{"formula": "AlCl6Sc", "case": "atomically thin sheet, strained +3% along both in-plane axes", "xc": "SCAN", "EA [eV]": 4.26}
{"formula": "Cl2Zn", "case": "atomically thin sheet, strained +1.5% along both in-plane axes", "xc": "GGA-PBEsol", "EA [eV]": 3.26}
{"formula": "SSb4SeTe4", "case": "atomically thin sheet, +1% uniaxial strain along the shortest lattice vector", "xc": "HSE06@PBE", "remark": "doubtful", "EA [eV]": 3.99}
{"formula": "ZrSnSSe3", "case": "sheet", "xc": "r²SCAN", "EA [eV]": 6.07}
{"formula": "Ge2Bi2Te5", "case": "sheet", "xc": "revTPSS", "EA [eV]": 4.15}
{"formula": "Cl3V", "case": "atomically thin sheet", "xc": "LDA+U", "EA [eV]": 5.45}
{"formula": "MoS3SeW", "case": "atomically thin sheet", "xc": "GGA-PBEsol", "remark": "doubtful", "EA [eV]": 4.20}
{"formula": "ClCrO", "case": "atomically thin sheet, -0.5% in-plane uniaxial strain perpendicular to the shortest lattice vector", "xc": "LAK", "EA [eV]": 4.85}
{"formula": "CdSnSeTe", "case": "sheet, +1% biaxial strain in its plane", "xc": "DFT-LDA", "remark": "doubtful", "EA [eV]": 4.62}
{"formula": "SeSn2Te", "case": "atomically thin sheet, strained +2.4% along both in-plane axes", "xc": "HSE12", "EA [eV]": 3.43}
{"formula": "Al2SeTe", "case": "atomically thin sheet", "xc": "GGA-PBEsol", "remark": "doubtful", "EA [eV]": 3.87}
{"formula": "HfSe8Ti2Zr", "case": "atomically thin sheet", "xc": "MS2", "EA [eV]": 5.33}